Crystal; Symmetry; Method; Result
MoSBr; F-43m; DFT-PBE; "density ρ 5.41 g cm⁻³; energy relative to competing phases 21 meV atom⁻¹; cohesive energy of the solid 4.36 eV/atom"
Mn2Pt; Pnma; DFT-r2SCAN; ΔHf -0.56 eV/atom